DFT results

r2SCAN+rVV10 gives the reaction Hf(NEtMe)4 → Hf(NEtMe)3* + NEtMe* (Hf(NEtMe)4 = tetrakis(ethylmethylamido)hafnium) at a full inhibitor layer of acetic acid (bound by AcOH → C2H3O2* + ½ H2; 6.7 per nm²), less one molecule per cell, on clean Cu(111) (1.48 nm² periodic slab model) (remark: the inhibitors move aside, over an unknown barrier) a TS bond length of the reacting Hf–N pair of 3.03 Å and a TS bond length of the reacting N–Cu pair of 3.07 Å.